First-principles data

Calculations on BaCl3H in P21/m, No. 11 with r2SCAN+U ΔSCF, scaled to measurement yield an estimated position of the lowest-energy 4f–5d absorption of trivalent cerium of 3.95 eV.